Calculations on Al2MgAs2Te [Cmc21] (carriers: holes) with HSE06 with spin-orbit coupling where it matters, at 300 K yield a m*_DOS,h (HSE06) of 0.58 mₑ.

Calculations on TlGeCl3 [P21/m] with HSE06 with spin-orbit coupling where it matters, at 300 K yield a m*_DOS,h (HSE06) of 3.77 mₑ.

With HSE06 with spin-orbit coupling where it matters, at 300 K, we obtain for MgZn2BeTe4 [Pmn21] (carriers: holes) a m*_DOS,h (HSE06) of 0.51 mₑ.

Calculations on AlCuTeS [I212121] with HSE06 with spin-orbit coupling where it matters, at 300 K yield a m*_DOS,h (HSE06) of 0.53 mₑ.

Calculations on AlBeAgTe3 [Cc] (carriers: holes) with HSE06 with spin-orbit coupling where it matters, at 300 K yield a m*_DOS,h (HSE06) of 0.52 mₑ.

Calculations on ZnInGaP4H4 [I-4] with HSE06 with spin-orbit coupling where it matters, at 300 K yield a m*_DOS,h (HSE06) of 0.83 mₑ.

Calculations on BeCdTe2 [I-42d] with HSE06 with spin-orbit coupling where it matters, at 300 K yield a m*_DOS,h (HSE06) of 0.55 mₑ.

Calculations on As2Se3 [P21/c] (carriers: holes) with HSE06 with spin-orbit coupling where it matters, at 300 K yield a m*_DOS,h (HSE06) of 1.49 mₑ.

Calculations on PbBaS2 [Amm2] (carriers: holes) with HSE06 with spin-orbit coupling where it matters, at 300 K yield a m*_DOS,h (HSE06) of 0.80 mₑ.

With HSE06 with spin-orbit coupling where it matters, at 300 K, we obtain for AgMgBeAlTe4 [P3m1] a m*_DOS,h (HSE06) of 0.75 mₑ.

With HSE06 with spin-orbit coupling where it matters, at 300 K, we obtain for BeZnMg2Te4 [Pc] a m*_DOS,h (HSE06) of 0.82 mₑ.

With HSE06 with spin-orbit coupling where it matters, at 300 K, we obtain for Al2ZnP4H4 [I-4] (carriers: holes) a m*_DOS,h (HSE06) of 1.68 mₑ.

With HSE06 with spin-orbit coupling where it matters, at 300 K, we obtain for BeCu2GeS4 [I-4] a m*_DOS,h (HSE06) of 0.77 mₑ.

Calculations on Al3In5Te12 [P1] (carriers: holes) with HSE06 with spin-orbit coupling where it matters, at 300 K yield a m*_DOS,h (HSE06) of 0.58 mₑ.

With HSE06 with spin-orbit coupling where it matters, at 300 K, we obtain for AlZn2AgSe3S [Cm] (carriers: holes) a m*_DOS,h (HSE06) of 0.85 mₑ.

Calculations on SnAg4Ge3P4H12I8Br4 [P1] (carriers: holes) with HSE06 with spin-orbit coupling where it matters, at 300 K yield a m*_DOS,h (HSE06) of 0.57 mₑ.